Computed values

MgO2Zn (11-20) (P3m1), 6.6 Å film by HSE06@PBE => electron affinity 3.39 eV